Simulation summary

According to r2SCAN+rVV10, the reaction O-H* + MoCl5 → O-MoCl4* + HCl at a full inhibitor layer of butylphosphonic acid (bound by BuPO3H2 + OH* → PC4H10O3* + H2O; 3.4 per nm²), less one molecule per cell, on Mo native oxide, modeled as a-MoO3 with 4.1 OH/nm² (1.46 nm² surface unit cell) (remark: not checked against measurements; includes a rearrangement of the surface; one patch of a glass that a learned potential made; the reference layer relaxed to a lower form) has a reaction energy (from the separated reactants to the separated products) of -0.10 eV. At the transition-state theory on optB88-vdW//r2SCAN+rVV10 level, MoCl5 adsorbed on a full inhibitor layer of butylsilane (bound by SiH3(nBu) → SiC4H11* + ½ H2; 5.6 per nm²), less one molecule per cell, on clean TiN(100) (1.78 nm² periodic slab, gas held at 10 Pa) (remark: not checked against measurements; the adsorbed precursor is ionized, so this holds only at about one per cell; with estimated vibrations) shows a log10 of the equilibrium fractional coverage by the intact molecule, ignoring reactions (400 °C) of -5.0. According to rev-vdW-DF2//r2SCAN+rVV10, an inhibitor layer of butanethiol (bound by BuSH → C4H9S* + ½ H2) on 0.50 ML O/W(110) in the (2×1) phase (3-fold hollow sites) (1.70 nm² surface unit cell) (remark: r2SCAN+rVV10 missed its lab check on layers' densities and losses) has a reaction energy per added molecule (from 0 to 0.6 per nm²) of -2.02 eV. According to r2SCAN+rVV10, the reaction O-H* + GeCl4 → O-GeCl3* + HCl on amorphous HfO2 with 6.7 OH/nm² (1.19 nm² surface unit cell) (remark: one patch of a glass that a learned potential made) has a length of the new Ge-O bond in the product of 1.73 Å. At the transition-state theory on ωB97M-V//r2SCAN+rVV10 level, the reaction O-H* + Ni(dmap)2 → O-Ni(dmap)* + Hdmap (Ni(dmap)2 = bis(1-dimethylamino-2-propoxo)nickel) on amorphous SiO2 with 4.1 OH/nm² (1.45 nm² periodic slab, gas held at 10 Pa) (remark: r2SCAN+rVV10 missed its lab check on sticking probabilities; a spin crossing wasn't calculated; a structure isn't fully relaxed; an unconfirmed saddle; its electronic state is in doubt; one patch of a glass that a learned potential made; the path was followed in a higher electronic state; the slab has a lower form; with estimated vibrations) shows a Arrhenius activation energy of the reaction from the adsorbed state (250 °C) of 0.37 eV, a log10 of the rate constant of the reaction from the adsorbed state in s⁻¹ (250 °C) of 6.2, a log10 of the reverse rate constant in s⁻¹ (250 °C) of 4.8 and a log10 of the reaction probability per collision (250 °C) of 0.0. According to transition-state theory on optB88-vdW//r2SCAN+rVV10, the reaction MoOCl4 → MoOCl3* + Cl* on Ru(0001), with a full layer of H in fcc hollows (1.01 nm² cell, gas at 10 Pa) (remark: r2SCAN+rVV10 missed its lab check on sticking probabilities; another reaction may be faster; crowded by its periodic images; the adsorbed molecule is an ion; the saddle may be that of another motion) has a Arrhenius activation energy of the reaction from the adsorbed state (250 °C) of 0.84 eV, a log10 of the rate constant of the reaction from the adsorbed state in s⁻¹ (250 °C) of 4.5 and a log10 of the forward rate per site in s⁻¹, ignoring the reverse reaction (250 °C) of 0.7. According to transition-state theory on rev-vdW-DF2//r2SCAN+rVV10, the reaction Hf(NEtMe)4 → C12H31HfN4* + H* (by C-H scission; Hf(NEtMe)4 = tetrakis(ethylmethylamido)hafnium) on bare Cu(100) (1.01 nm² cell, gas at 10 Pa) (remark: this method missed its lab check on sticking probabilities; assumes that the H is carried off; crowded by its periodic images) has a log10 of the net rate per site in s⁻¹, ignoring competing reactions (150 °C) of 2.7, a log10 of the net rate per site in s⁻¹, ignoring competing reactions (250 °C) of 1.3, a log10 of the net rate per site in s⁻¹, ignoring competing reactions (350 °C) of 0.2 and a log10 of the net rate per site in s⁻¹, ignoring competing reactions (450 °C) of -0.5. According to r2SCAN+rVV10, diethylzinc adsorbed on a full inhibitor layer of (dimethylamino)trimethylsilane (bound by SiMe3(NMe2) + H* → SiC3H9* + C2H7N; 2.7 per nm²) on amorphous Al2O3 with 7.2 OH/nm² (1.11 nm² surface unit cell) (remark: not checked against measurements; one patch of a glass that a learned potential made; the slab has a lower form) has a molecular adsorption energy (negative if bound) of -0.75 eV. At the ωB97M-V//r2SCAN+rVV10 level, the reaction O-H* + Ru(C6H6)(chd) → O-Ru(C6H6)(chd·H)* (Ru(C6H6)(chd) = (benzene)(1,3-cyclohexadiene)ruthenium) on m-ZrO2(-111) hydroxylated with 4.5 bridging OH nm⁻² (1.33 nm² surface unit cell) (remark: not checked against measurements) shows a reaction energy (from the separated reactants to the adsorbed products) of -0.07 eV. At the r2SCAN+rVV10 level, tetrakis(dimethylamido)molybdenum adsorbed on disordered RuO2 layer on Ru(0001), with 3.8 OH per nm² (a model of ruthenium's native oxide) (1.57 nm² surface unit cell) (remark: includes a change of the surface's moments; includes a rearrangement of the surface; one patch of a glass that a learned potential made) shows a shortest distance from the molecule's Mo to the surface's O of 2.01 Å, a shortest distance from the molecule's N to the surface's Ru of 2.09 Å, an elongation of the molecule's most stretched Mo-N bond on adsorption of 15 % and a net Bader charge of the adsorbed molecule of 1.19 e. At the optB88-vdW//r2SCAN+rVV10 level, the reaction HfCp2Me2 → C12H15Hf* + H* (by C-H scission; HfCp2Me2 = bis(cyclopentadienyl)dimethylhafnium) on clean Mo(110) (1.12 nm² surface unit cell) (remark: r2SCAN+rVV10 missed its lab check on barriers; a lower path may exist; other bonds change too; the saddle may be that of another motion) shows a transition-state energy (relative to the separated reactants) of -0.89 eV. At the r2SCAN+rVV10 level, the reaction Ru(EtCp)* + H2 → RuH* + EtCpH on β-Si3N4(0001) with 6.0 OH and 6.0 NH per nm², carrying the product of O-H* + Ru(EtCp)(dmpd) → O-Ru(EtCp)* + Hdmpd (1.50 nm² cell) (remark: not checked against measurements; the reference surface relaxed to a lower form; the slab has a lower form) shows a reaction energy (from the separated reactants to the adsorbed products) of 0.11 eV. According to r2SCAN+rVV10, the reaction MoCl5 → MoCl4(Cl)* + Cl* (in which the surface's Si-Cl bond parts, with what it took from the surface in brackets) on silicon (100) surface, 2×1 dimer reconstruction, with one chlorine atom on each dimer atom (1.18 nm² surface unit cell) has a length of the new Cl-Si bond in the product of 2.06 Å. According to r2SCAN+rVV10, the reaction O-H* + MoCl5 → O-MoCl4* + HCl at a full inhibitor layer of acetic acid (bound by AcOH + OH* → C2H3O2* + H2O; 3.4 per nm²) on W native oxide, modeled as a-WO3 with 4.1 OH/nm² (1.46 nm² surface unit cell) (remark: an unconfirmed saddle; may be too low, as electrons probably enter the slab's coarsely sampled conduction band; one patch of a glass that a learned potential made) has a reacting H-Cl distance at the transition state of 1.49 Å, a reacting Mo-O distance at the transition state of 1.85 Å, a reacting O-H distance at the transition state of 1.31 Å and a reacting Mo-Cl distance at the transition state of 2.71 Å.